First-principles data

SG4 gives In3GaP2Sb2 (Cm) a softest optical mode frequency at q = 0 (negative if unstable) of 29.12 cm⁻¹.
DFT-HSE06 predicts that tetragonal AlAgSiS4 (#82) has a computed lowest direct band-gap energy E_dir of 4.265 eV.
DFT-PBEsol predicts that hexagonal RuVGe (#187) (remark: without LO-TO splitting) has a top zone-centre optical mode of 298 cm⁻¹.
DFT-r2SCAN gives monoclinic Na3KRb2F6 (#5) a theoretical density of 3.150 g cm⁻³, a nearest-neighbor distance averaged over all atoms of 2.347 Å, an a of 5.914 Å, a lattice parameter b of 12.20 Å, a unit-cell parameter c of 5.928 Å and a conventional unit cell angle β of 104.4 degrees.
SevenNet-0 (machine-learned potential) gives orthorhombic InAuNiPd (#47) (-3% (001) biaxial strain, out-of-plane dimension fixed) (remark: doubtful: it relaxed to a cell whose proportions differ from the given one's by over 8%; without LO-TO splitting) a top zone-centre optical mode of 222 cm⁻¹.
TPSS predicts that tetragonal TiHf2Sb (#123) has a V/N of 20.3 A^3/atom.
r2SCAN+rVV10 predicts that tetragonal CuNi3 (#139) has a net magnetic moment μ of 0.47 μ_B/atom.
DFT-PBEsol predicts that cubic InAuAg2 (#216) has a softest optical mode frequency at q = 0 (negative if unstable) of 91.06 cm⁻¹.
DFT-PBEsol gives tetragonal AlAgMg2Ba (#107) a softest optical mode frequency at q = 0 (negative if unstable) of 77.50 cm⁻¹, a 300 K lattice-scattering resistivity in the basal plane of 51.66 μΩ·cm, a phonon contribution to the c-axis resistivity at 300 K of 31.36 μΩ·cm, a λ of 0.535 and an electronic mean free path ℓ at 300 K of 5.128 nm.
PBE0 gives tetradymite-type Bi2Te2Se (-3% [1-100] uniaxial strain) a computed electronic band gap of 1.26 eV. Measurements on unstrained Bi2Te2Se (R-3m) find a band gap of 0.3 eV.
DFT-r2SCAN gives trigonal NbTiZrN3 (#149) a 300 K lattice-scattering resistivity in the basal plane of 48.84 μΩ·cm, a phonon contribution to the c-axis resistivity at 300 K of 53.02 μΩ·cm, a λ of 0.741 and an electronic mean free path ℓ at 300 K of 2.470 nm.
DFT-r2SCAN gives Cd4In6O12Te (I-43m) a maximum zone-centre phonon frequency ω_max of the modelled cell of 642.0 cm⁻¹.
DFT-HSE06 gives orthorhombic Mo3Ta (#71) a density of states within about 0.4 eV of the Fermi energy of 0.405 states/eV per atom.
optB88-vdW predicts that TiAuAg2 (I4/mmm) has a V/N of 17.2 A^3/atom.
DFT-r2SCAN gives monoclinic Pt2PbSrBa2O6 (#8) (+0.8% (010) biaxial strain) a softest optical mode frequency at q = 0 (negative if unstable) of 29.31 cm⁻¹.
DFT-HSE06 predicts that monoclinic Sc3K3TeSe5 (#8) has an E_form of -1.76 eV per atom.
DFT-PBEsol gives tetragonal Mg4CsAs3 (#123) (remark: without LO-TO splitting) a top zone-centre optical mode of 307 cm⁻¹.
MACE-MPA-0 (machine-learned potential) predicts that tetragonal SnCo2Rh (#123) has a stiffness matrix element C44 of 96.21 GPa, a ν_VRH of 0.335, a longitudinal sound speed in the polycrystalline material of 4.965 km s⁻¹, a transverse sound velocity vt of the polycrystalline aggregate of 2.476 km s⁻¹ and a θD from the mean sound velocity of 343.4 K.
HISS gives tetragonal PbSiP2 (#122) a V/N of 22.3 A^3/atom.
BEEF-vdW gives tetragonal Fe2Pt5Pd (#139) (remark: not the ground state) an E_form of -0.18 eV per atom.
vdW-DF2 predicts that Ca2HgZnTe4 (R3m) (remark: doubtful: the gap is so narrow that the bands may be inverted) has an effective mass of electrons of 0.06 m₀.
DFT-PBEsol predicts that tetragonal VTiGe (#139) (+0.5% [100] uniaxial strain) has a V/N of 14.6 A^3/atom.
DFT-r2SCAN predicts that tetragonal Ti2BiNaO6 (#99) has a V/N of 12.6 A^3/atom.
PET-MAD-S 1.6 (machine-learned potential) predicts that tetragonal SnIn4S3 (#139) has an E_form of -0.44 eV per atom.
DFT-HSE06 gives rhombohedral ordered IrAsTe0.25Se0.75 (#146) a computed electronic band gap of 1.83 eV.
rev-vdW-DF2 gives triclinic ordered HfS0.5Se1.5 (#2) (in the unit cell of Ti2SSe3) a density of states within about 0.4 eV of the Fermi energy of 0.142 states/eV per atom.
DFT-HSE06 predicts that hexagonal CoTiSi (#189) (remark: without LO-TO splitting) has a top zone-centre optical mode of 465 cm⁻¹.
DFT-HSE06 predicts that triclinic ZnMnHg2S2Se2 (#1) (+1.5% (001) biaxial strain) has a net magnetic moment μ of 0.00 μ_B/atom.
LAK gives MgZn4Se4Te (Imm2) (remark: doubtful: it includes the strain energy of another functional's geometry) an E_form of -0.93 eV per atom.
PET-OMAD-S (machine-learned potential) predicts that ZrGe2O6 (P-31m) has a compression modulus of 220 GPa.
DFT-PBEsol gives wurtzite MgSe a direction-averaged lattice contribution to the thermal conductivity at 300 K of 15.65 W/m-K, an in-plane (⊥ c) lattice thermal conductivity at 300 K of 14.71 W/m-K, a c-axis component of the lattice thermal conductivity tensor at 300 K of 17.55 W/m-K and an isotropic average of the lattice thermal conductivity tensor at 300 K in the absence of isotopic disorder of 16.67 W/m-K.
HSEsol predicts that cubic SnRhMnTi (#216) has a softest optical mode frequency at q = 0 (negative if unstable) of 224.2 cm⁻¹.